First-principles data

At the HISS level, interstitial hydrogen near the interface of a pseudomorphic Si0.5Ge0.5 layer on Si(001) (6.8 Å on the Si side of interface 1, coordinated by 2 Si at charge +1 and by 1 Si at charge -1) (remark: one site in one model; the same calculation in HSE06 missed its lab check) shows an ε(+1/-1) − E_VBM, Si0.5Ge0.5 of 0.50 eV.
According to TASK, an O vacancy near the SiO2/Si0.5Ge0.5(001) interface, with Si0.5Ge0.5 strained to Si (2-coordinated site (all Si) in amorphous SiO2, 2.7 Å away from interface 1) (remark: one site in one model; one charge is only metastable; not converged with the cell's size; the same calculation in HSE06 missed its lab check) has an ε(+2/+1) − E_VBM, Si0.5Ge0.5 of -1.24 eV and an ε(+2/0) − E_VBM, Si0.5Ge0.5 of -2.34 eV.